Computed values

According to PBEsol on HSE06 geometries, a nearest-neighbor Ge<sub>Si</sub>–H<sub>i</sub> pair in diamond cubic silicon (space group Fd-3m) (charge 0, spin 1/2, about C3v symmetry, nucleus: Si with 4 Si at 2.34 to 2.36 Å, 5.66 Å from the atom with the most spin, mean of 3 alike) (remark: this charge is never the stable one; probably depends on the cell's size; the isotropic part lacks core polarization) has a ²⁹Si isotropic hf coupling (A<sub>xx</sub> + A<sub>yy</sub> + A<sub>zz</sub>)/3 of -28.2 MHz and an A<sub>dip</sub>(²⁹Si) (A∥ = A<sub>iso</sub> + 2A_dip) of -0.75 MHz.